Computed values

[DFT-r2SCAN] Al12O17 (aluminum oxide) (R3m): heat of formation = -3.1 eV per atom
[r²SCAN+rVV10] In1 O6 Te1 Tl1 (Cmmm): heat of formation = -1.3 eV per atom
[r²SCAN+rVV10] As8 S5 Se1 (P1): heat of formation = -0.1 eV per atom
[DFT-r2SCAN] Ca5La2O8 (calcium lanthanum oxide) (Immm): heat of formation = -3.2 eV per atom
[DFT-HSE06] CeThO4 (cerium thorium oxide) (Cmmm): heat of formation = -3.6 eV per atom
[r²SCAN+rVV10] CsGaSe2-mC16: heat of formation = -1.2 eV per atom
[DFT-r2SCAN] Li-Sc-Sn compound Li3Sc2Sn3 (P63/mcm): heat of formation = -0.5 eV per atom
[DFT-r2SCAN] Ba3Sc2HfO8 (barium scandium hafnium oxide) (P4/mmm): heat of formation = -3.5 eV per atom